Calculated properties

- Ag3AsSSe3 in Cm, monoclinic: PET-OMat-S (machine-learned potential) (remark: without LO-TO splitting) highest zone-center phonon 360 cm-1
- Cr4NbTa11 in Pm-3m, cubic, +1% [111] uniaxial strain: r2SCAN density of states within about 0.4 eV of the Fermi level 1.190 states/eV per atom, energy relative to the unstrained cell 0.473 meV/atom, uniaxial stress, positive in tension 0.985 GPa
- NbPt2Se5Te in P3m1, trigonal: PBEsol (remark: doubtful: it includes the strain energy of another functional's geometry) formation energy -0.42 eV/atom
- C10H8Cl2F2N2Pt in P-1, triclinic, at 0.5 GPa: HSE06+D3(BJ) theoretical band gap 3.67 eV
- AlInTe2 in I4/mcm, tetragonal: HSE06 theoretical smallest direct gap 0.401 eV
- OV2 in P-3m1, trigonal: r2SCAN (remark: doubtful: two programs disagree under PBEsol) lattice constant c 5.041 Å
- cuprous azide in I41/amd, tetragonal, at 4 GPa: DSH theoretical smallest direct gap 2.435 eV [experiment: CuN3 (I41/a) at ambient pressure: band gap = 4.17 eV]
- Ag2In2S3Te in C2, monoclinic: SG4 elastic Debye temperature 184.0 K